PBEsol+D3 run on BrF3 (Cmc21), +3% uniaxial strain along [001], other dimensions held finished: hole effective mass mh* harmonically averaged over directions = 1.921 m₀
GLLB-SC run on Zn8S2Se3Te3 (Pm), -4.5% biaxial strain in the (001) plane, other dimensions held finished: hole effective mass mh* harmonically averaged over directions = 0.300 m₀